Calculated properties

- an O vacancy in amorphous In-Ga-Zn oxide (In:Ga:Zn = 4:2:3): r2SCAN (remark: a learned potential made the glass; probably too shallow; leaves out levels buried in the valence band; some of its traps are shallow in r2SCAN, and may ionise in a larger cell) standard deviation over sites of the filled Kohn-Sham defect level (charge 0) 0.29 eV
- Ge(111) with one Cl on each top Ge atom, etch step H(g) → H (on its neighbour Ge), with none of the surface's bonds parted (the first reaction of H• near the Ge-Ge back bond of (*Ge)3GeCl), 1.25 nm² supercell: transition-state theory on rev-vdW-DF2//r2SCAN+rVV10 (remark: r2SCAN+rVV10 missed its lab check on barriers; a lower path may exist; another bond may react more easily; semilocal DFT tends to lower or remove radicals' barriers; the saddle may be that of another motion) log10 of the rate of crossing the barrier in s⁻¹ (from the gas at 1 Torr, per free site, 25 °C) 4.1, log10 of the rate of crossing the barrier in s⁻¹ (from the gas at 1 Torr, per free site, 250 °C) 4.6, log10 of the rate of crossing the barrier in s⁻¹ (from the gas at 1 Torr, per free site, 600 °C) 4.9
- 4H-SiC:Al (P63mc, 1.56% of C sites, [Al] = 7.6×10²⁰ cm⁻³), uncharged dopants in a regular array, each on a hexagonal site next to 4 silicon atoms, r2SCAN lattice as before doping, 3m symmetry at the dopant, SOC ignored: LAK on r2SCAN geometries (remark: not checked against measurements; another form is close in energy, and other methods may prefer it) theoretical change in the band gap on doping (between the host-like band edges) 0.095 eV
- amorphous HfO2 with 6.7 OH per nm², reaction OH* + CF3C2H4SH → C3H4F3S* + H2O, 1.19 nm² cell, gas at 10 Pa: transition-state theory on r2SCAN+rVV10 (remark: this method missed its lab check on sticking probabilities; one patch of a glass that a learned potential made; the product can fall back, so it assumes a further step that takes 1 s; with estimated vibrations) log10 of the net rate per site in s⁻¹, ignoring competing reactions (150 °C) -2.8, log10 of the net rate per site in s⁻¹, ignoring competing reactions (250 °C) -3.5, log10 of the net rate per site in s⁻¹, ignoring competing reactions (350 °C) -2.6, log10 of the net rate per site in s⁻¹, ignoring competing reactions (450 °C) -1.9
- [In(C$_4$H$_3$O$_4$)(OH)(H$_2$O)$_4$]⁺ dissolved in water, octahedral, singlet, ligand bound by 1 carboxyl O, protonated at carboxyl O; ligand, in any protonation state: maleate: B3LYP-D4/C-PCM with 12 explicit outer waters mean bond length from In to the ligand's carboxyl O 2.168 Å, mean bond length from In to hydroxide 2.102 Å, mean bond length from In to water 2.225 Å, number of hydrogen bonds donated to the outer waters 8, number of hydrogen bonds accepted from the outer waters 5
- α-quartz SiO2 (space group P3221), interstitial Si, in its lowest form at each charge: DD-r2SCAN (remark: a doubtful state; the supercell may bias an open shell's anisotropy; depends on the cell's size; not checked against measurements) slope of the formation energy with tensile biaxial strain in the (001) plane (charge +1, Fermi level at the valence band top) -175 meV/%, slope of the formation energy with tensile strain under uniaxial stress along [100] (charge +1, Fermi level at the valence band top, minimum over orientations) -117 meV/%, slope of the formation energy with tensile strain under uniaxial stress along [100] (charge +1, Fermi level at the valence band top, maximum over orientations) -15 meV/%
- P21/c monoclinic ZrO$_2$ with 12.5% Y and 6.25% Ti cation-site substitution and 3.12% compensating O-site vacancies, zero external stress, random alloy modelled by one Zr$_{26}$Y$_4$Ti$_2$O$_{62}$ SQS: PBEsol (remark: not checked against measurements) shortest edge of the pseudocubic cell 5.169 Å, middle edge of the pseudocubic cell 5.226 Å, longest edge of the pseudocubic cell 5.290 Å
- gas-phase reaction Ta(tBu)Cl4 → TaCl4 + tBu: ωB97M(2)//PBE0-D3(BJ) bond dissociation enthalpy at 298 K 191.6 kJ/mol